Within r²SCAN+rVV10, CaHg3As6O18Br2 (space group P-1) is found to have a bulk modulus of 97 GPa.

Within DFT-r2SCAN, TiNb2Al (space group R-3m) is found to have a bulk modulus of 152 GPa.

B34O9S28 (space group R3) was studied in r²SCAN+rVV10, where its bulk modulus equals 57 GPa.

K4MnGa3O8(OH)4 (space group P1) was studied in DFT-r2SCAN, where its bulk modulus equals 32 GPa.

MgCoN (space group P42/mmc) was studied in DFT-PBEsol, where its bulk modulus equals 127 GPa.

Within DFT-r2SCAN, FeIr3 (space group I4/mmm) is found to have a bulk modulus of 312 GPa.

ScRhB (space group Pmma) was studied in DFT-r2SCAN, where its bulk modulus equals 181 GPa.

Within DFT-r2SCAN, Ga2Ti5N3 (space group R-3m) is found to have a bulk modulus of 185 GPa.

FeVSiO5 (space group C2/c) was studied in r²SCAN+U, where its bulk modulus equals 195 GPa.

Within r²SCAN+U, CaNiO2 (space group Fd-3m) is found to have a bulk modulus of 155 GPa.

Cu6PdAl7Se14 (space group P-4m2) was studied in DFT-PBEsol, where its bulk modulus equals 74 GPa.

Zr2TiMo4CrN3 (space group P4/mmm) was studied in DFT-PBEsol, where its bulk modulus equals 270 GPa.

CaY2S4 (space group P2/m) was studied in r²SCAN+rVV10, where its bulk modulus equals 54 GPa.

Bi2Cd5O8 (space group I4/mmm) was studied in DFT-r2SCAN, where its bulk modulus equals 130 GPa.

full-Heusler Co2FeGe was studied in DFT-r2SCAN, where its bulk modulus equals 212 GPa.

TiV2Co9 (space group P-3m1) was studied in DFT-r2SCAN, where its bulk modulus equals 210 GPa.

Ta2Ni8Cu2Zn5Al3 (space group R-3m) was studied in DFT-r2SCAN, where its bulk modulus equals 171 GPa.

Within r²SCAN+U, Ni2VO3(AsO4) (space group Cc) is found to have a bulk modulus of 86 GPa.

Within r²SCAN+U, LiFe5O4F8 (space group Cmmm) is found to have a bulk modulus of 131 GPa.

FeCoRu2As8 (space group P2/m) was studied in DFT-r2SCAN, where its bulk modulus equals 149 GPa.

Within DFT-r2SCAN, low-cristobalite gallium phosphate is found to have a bulk modulus of 19 GPa.

Within DFT-r2SCAN, Fe2Rh3Si (space group P2/m) is found to have a bulk modulus of 226 GPa.

Ra3SrSi2O8 (space group P-3m1) was studied in DFT-r2SCAN, where its bulk modulus equals 81 GPa.

Within DFT-r2SCAN, MgMn7 (space group Im-3m) is found to have a bulk modulus of 73 GPa.

Bi5Mn7O18 (space group P-1) was studied in DFT-r2SCAN, where its bulk modulus equals 134 GPa.

Na2Mn2GaTe5 (space group C2) was studied in DFT-r2SCAN, where its bulk modulus equals 24 GPa.

Within DFT-r2SCAN, orthorhombic silicon disulfide (space group Ibam) is found to have a bulk modulus of 11 GPa.

CuFeF6 (space group R32) was studied in r²SCAN+U, where its bulk modulus equals 35 GPa.

Within DFT-r2SCAN, Co3Al2B2 (space group Cmmm) is found to have a bulk modulus of 205 GPa.

Within DFT (LDA), Ca3Fe4Sn13 (space group Pm-3n) is found to have a bulk modulus of 83 GPa.

Within DFT-r2SCAN, Li4Hf2TiS6 (space group P21/m) is found to have a bulk modulus of 64 GPa.

NaFeGa4O8 (space group Cm) was studied in r²SCAN+U, where its bulk modulus equals 176 GPa.